First-principles data

tetragonal NaLiFe2P2 (P4mm), +1% isotropic strain within the (001) plane by PET-MAD-S 1.6 (machine-learned potential) => energy difference ΔE with respect to the unstrained lattice 1.537 meV per atom, mean in-plane stress (negative in compression) 1.649 GPa